{"compound": "2H-LiNbSe2", "space_group": "P63/mmc", "method": "optB86b-vdW", "net spin moment [μ_B/atom]": 0.00}
{"compound": "triclinic Be7B40C", "space_group": "P1", "method": "r²SCAN", "net spin moment [μ_B/atom]": 0.00}
{"compound": "ZnTe", "space_group": "P63/mmc", "method": "PBE", "net spin moment [μ_B/atom]": 0.00}
{"compound": "orthorhombic CoFeBO4", "space_group": "Pnma", "method": "r²SCAN", "net spin moment [μ_B/atom]": 0.00}
{"compound": "MgSbS2Br", "space_group": "C2/m", "method": "r²SCAN+rVV10", "net spin moment [μ_B/atom]": 0.00}
{"compound": "tetragonal Y2Pt2Sn", "space_group": "P4/mbm", "method": "PBE", "net spin moment [μ_B/atom]": 0.00}
{"compound": "monoclinic W2O3F6", "space_group": "C2", "method": "r²SCAN+U+rVV10", "net spin moment [μ_B/atom]": 0.00}
{"compound": "cubic TiNb3Ru4", "space_group": "Im-3m", "method": "PBE", "net spin moment [μ_B/atom]": 0.00}
{"compound": "trigonal GdThO2N", "space_group": "P-3m1", "method": "r²SCAN+rVV10", "net spin moment [μ_B/atom]": 0.00}
{"compound": "hexagonal U5Ge4", "space_group": "P6_3/mcm", "method": "r²SCAN", "net spin moment [μ_B/atom]": 1.66}
{"compound": "rhombohedral CsAg2In2Sn2", "space_group": "R-3m", "method": "r²SCAN", "net spin moment [μ_B/atom]": 0.00}
{"compound": "MgAg2Zn", "space_group": "Fm-3m", "method": "r²SCAN", "net spin moment [μ_B/atom]": 0.00}
{"compound": "tetragonal Ag2WSe4", "space_group": "I-4", "method": "r²SCAN+rVV10", "net spin moment [μ_B/atom]": 0.00}
{"compound": "tetragonal LaFe3Si", "space_group": "P4/nmm", "method": "PBE", "net spin moment [μ_B/atom]": 0.00}
{"compound": "monoclinic LaLu2BiO6", "space_group": "P2_1/m", "method": "r²SCAN", "net spin moment [μ_B/atom]": 0.00}
{"compound": "monoclinic Ir2Bi7I3", "space_group": "Cm", "method": "r²SCAN+rVV10", "net spin moment [μ_B/atom]": 0.00}
{"compound": "tetragonal LiGdCuBr5", "space_group": "I-4", "method": "r²SCAN+rVV10", "net spin moment [μ_B/atom]": 0.00}
{"compound": "Li2FeAlO4", "space_group": "C2221", "method": "r²SCAN+U", "net spin moment [μ_B/atom]": 0.00}
{"compound": "Cu4ThO8", "space_group": "I4/mmm", "method": "r²SCAN", "net spin moment [μ_B/atom]": 0.00}
{"compound": "cubic ReMn", "space_group": "Fd-3m", "method": "r²SCAN", "net spin moment [μ_B/atom]": 0.00}
{"compound": "hexagonal CaRu6B4", "space_group": "P-6m2", "method": "PBE", "net spin moment [μ_B/atom]": 0.00}
{"compound": "hexagonal ZrIrGa", "space_group": "P-62m", "method": "PBE", "net spin moment [μ_B/atom]": 0.00}
{"compound": "monoclinic BaSc2F8", "space_group": "C2", "method": "PBE0", "net spin moment [μ_B/atom]": 0.00}
{"compound": "Be3N2", "space_group": "R-3m", "method": "r²SCAN", "net spin moment [μ_B/atom]": 0.00}